First-principles data

## α-NaFeO2-type SrHfN₂ (space group R-3m, No. 166)
HSE06 results
calculated band gap: 1.2 eV

## Sr₂Zn₃Sn (space group Fmmm, No. 69)
r2SCAN results
mean Bader charge on strontium atoms: 1.37 e
mean Bader charge on zinc atoms: -0.52 e
mean Bader charge on tin atoms: -1.17 e

## Sc₂Fe₂Ga₂C (space group C2/m, No. 12)
r2SCAN results
occupation n_3d per Sc atom: 1.8
scandium 3d band centre (filled states only, Fermi level at zero): -2.21 eV
occupation n_3d per Fe atom: 6.7
iron 3d band centre (filled states only, Fermi level at zero): -2.63 eV
occupation n_4s per Ga atom: 1.2
gallium 4s band centre (filled states only, Fermi level at zero): -6.82 eV

## C₁₆H₂₀O₂ (space group P-1, No. 2)
r2SCAN+rVV10 results
electron effective mass in a direction tilted 6 degrees from the a axis: 2.5 m₀
electron effective mass m* along a direction tilted 4° from the reciprocal axis b*: 12 m₀
effective mass of electrons at an angle of 7° to the crystallographic c axis: 32 m₀